Computed values

Ba-Pt-Zn compound Ba₂Pt₃Zn₆ (space group P6̄2m), (101̄0) face, film thickness 13.5 Å by PBEsol => WF 3.0 eV
magnesium titanium indium nitride MgTi₄InN₂ (space group P6̄m2), (112̄0) face, film thickness 4.6 Å by r2SCAN+D3(BJ)-ATM => WF 3.6 eV
Pd-Au-Ag compound PdAu₄Ag₄ (space group I4/mmm), (001) face, film thickness 6.0 Å by HSE06 (remark: doubtful) => WF 4.5 eV
tantalum vanadium molybdenum carbide TaVMoC₂ (space group R3m), (112̄0) face, film thickness 6.0 Å by HSE06 => WF 3.8 eV
W-Pt-Ni compound W₂Pt₄Ni₃, (100)-oriented film, thickness: approx. 8 Å, indexing: ordered cell, substitution: Co for outermost Ni by HSE03 (remark: doubtful: the result may owe much to the strain of another method's geometry) => WF 4.3 eV
Ta3Al (space group Cmcm), (001) surface, 9.3 Å film by HSE06 => WF 4.9 eV
Ba-Mg-Sn compound Ba₂Mg₆Sn₃ (space group P6̄2m), (101̄0) face, film thickness 22.7 Å by MVS => WF 3.0 eV
La3RhNi2Sn3 (space group P-62m), (10-10) surface, 6.4 Å film by PBEsol => WF 2.6 eV